Calculated properties

Calculations on Co1 Pd1 Zr4 in P4/mmm, No. 123 with r2SCAN yield a mean density of states in a window of roughly ±0.2 eV centred on E_F of 0.827 states/eV per atom, a spin polarization around the Fermi energy of 4.26 % and a largest single-site spin moment (m_max) of 1.529 Bohr magnetons. With MGGAC, we obtain for Cu₃PSe₄ (copper selenophosphate) in P4̄3m, No. 215 a mean density of states in a window of roughly ±0.2 eV centred on E_F of 0.270 states/eV per atom. Calculations on Cr1 N1 Nb1 in P4/nmm, No. 129 with PBEsol yield a mean density of states in a window of roughly ±0.2 eV centred on E_F of 0.374 states/eV per atom. With r2SCAN, we obtain for Hf1 Ni1 Pt1 Zn1 in F4̄3m, No. 216 a mean density of states in a window of roughly ±0.2 eV centred on E_F of 0.531 states/eV per atom and a ⟨v_F⟩ of 5.632 10⁵ m/s. With HSE06, we obtain for A15 Nb3Si in Pm-3n (+3% biaxial strain in the (001) plane, other dimensions held) a mean density of states in a window of roughly ±0.2 eV centred on E_F of 0.932 states/eV per atom. With LDA, we obtain for Hf1 Si1 Ta1 in Ima2, No. 46 (constrained to the HfZrSi lattice) a mean density of states in a window of roughly ±0.2 eV centred on E_F of 0.612 states/eV per atom. With HSEsol, we obtain for Al3 Cu2 Pd1 Sc1 Zr2 in Amm2, No. 38 a mean density of states in a window of roughly ±0.2 eV centred on E_F of 0.466 states/eV per atom. Calculations on Bi1 In2 Ni3 in P6/mmm, No. 191 with LDA yield a mean density of states in a window of roughly ±0.2 eV centred on E_F of 0.695 states/eV per atom. With LDA, we obtain for Ta₂C (tantalum hemicarbide) in R3̄m, No. 166 (constrained to the Hf₂C lattice) a mean density of states in a window of roughly ±0.2 eV centred on E_F of 0.641 states/eV per atom and a ⟨v_F⟩ of 2.988 10⁵ m/s. Calculations on As1 P1 Zr2 in R3m, No. 160 with WC yield a mean density of states in a window of roughly ±0.2 eV centred on E_F of 0.188 states/eV per atom and a ⟨v_F⟩ of 3.454 10⁵ m/s. Calculations on Ba2 Co1 Ga1 in R3m, No. 160 (uniaxial strain ∥ [112̄0]: +0.5%) with r2SCAN yield a mean density of states in a window of roughly ±0.2 eV centred on E_F of 1.192 states/eV per atom, a strain energy of 0.021 meV/atom and an axial stress under uniaxial loading (tensile positive) of 0.057 GPa. With TM, we obtain for V3Mo2 in R-3m (-2.25% uniaxial strain along [0001]) (remark: doubtful: the cell isn't fully relaxed) a mean density of states in a window of roughly ±0.2 eV centred on E_F of 1.039 states/eV per atom, a strain energy of 3.263 meV/atom and an axial stress under uniaxial loading (tensile positive) of -2.231 GPa. With optB88-vdW, we obtain for Ge1 Ru1 in R3̄m, No. 166 (constrained to the PtGe lattice) a mean density of states in a window of roughly ±0.2 eV centred on E_F of 1.337 states/eV per atom and a ⟨v_F⟩ of 2.718 10⁵ m/s. Calculations on Pd1 Y1 in Cmcm, No. 63 (uniaxial strain ∥ [010]: +2.4%) with r2SCAN yield a mean density of states in a window of roughly ±0.2 eV centred on E_F of 0.681 states/eV per atom, a ⟨v_F⟩ of 4.846 10⁵ m/s and an axial stress under uniaxial loading (tensile positive) of 1.649 GPa. Calculations on Al1 Lu1 in Pm3̄m, No. 221 (uniaxial strain ∥ [001]: -1.6%) with SCAN+rVV10 yield a mean density of states in a window of roughly ±0.2 eV centred on E_F of 0.354 states/eV per atom, a ⟨v_F⟩ of 6.736 10⁵ m/s, a strain energy of 1.181 meV/atom and an axial stress under uniaxial loading (tensile positive) of -0.663 GPa. Calculations on Ca1 Ga3 Zn1 in I4̄m2, No. 119 with r2SCAN yield a mean density of states in a window of roughly ±0.2 eV centred on E_F of 0.193 states/eV per atom, a ħω_p (directional average) of 5.222 eV, a Drude ħω_p (ab-plane component) of 5.915 eV, a c-axis Drude plasma frequency of 3.440 eV, a directionally averaged resistivity–mean free path product of 18.40 10⁻¹⁶ Ω m² and a ρ_0λ within the basal plane of 14.60 10⁻¹⁶ Ω m². Calculations on Mo1 S4 Sn1 in Amm2, No. 38 with r2SCAN+D3(BJ) yield a mean density of states in a window of roughly ±0.2 eV centred on E_F of 0.309 states/eV per atom. Calculations on S1 Zr2 in P6₃/mmc, No. 194 (uniaxial ε_[0001] = +1.5%, ε_⊥ = 0) with HSEsol yield a mean density of states in a window of roughly ±0.2 eV centred on E_F of 0.331 states/eV per atom, a strain energy of 3.985 meV/atom and an axial stress under uniaxial loading (tensile positive) of 4.278 GPa. With HSE12s, we obtain for Ge3 La1 Pt1 in I4mm, No. 107 (uniaxial strain ∥ [001]: -1.5%) a mean density of states in a window of roughly ±0.2 eV centred on E_F of 0.214 states/eV per atom, a strain energy of 2.014 meV/atom and an axial stress under uniaxial loading (tensile positive) of -2.104 GPa. Calculations on B4 Hf1 Zr1 in Pmmm, No. 47 with r2SCAN+SOC yield a mean density of states in a window of roughly ±0.2 eV centred on E_F of 0.090 states/eV per atom. With LDA, we obtain for As1 La1 N1 Ru1 in P4/nmm, No. 129 a mean density of states in a window of roughly ±0.2 eV centred on E_F of 0.416 states/eV per atom. Calculations on MoPdGa in P-6m2 with SG4 yield a mean density of states in a window of roughly ±0.2 eV centred on E_F of 1.269 states/eV per atom and a ⟨v_F⟩ of 2.435 10⁵ m/s. Calculations on Ge2 La1 Ni2 in I4/mmm, No. 139 with r2SCAN yield a mean density of states in a window of roughly ±0.2 eV centred on E_F of 0.771 states/eV per atom, a ħω_p (directional average) of 4.616 eV, a Drude ħω_p (ab-plane component) of 4.254 eV, a c-axis Drude plasma frequency of 5.266 eV, a directionally averaged resistivity–mean free path product of 11.47 10⁻¹⁶ Ω m² and a ρ_0λ within the basal plane of 12.60 10⁻¹⁶ Ω m². Calculations on Rh1 Sn1 Sr1 in P4/nmm, No. 129 (uniaxial strain ∥ [110]: +3%) with r2SCAN yield a mean density of states in a window of roughly ±0.2 eV centred on E_F of 0.823 states/eV per atom, a strain energy of 3.178 meV/atom and an axial stress under uniaxial loading (tensile positive) of 1.058 GPa.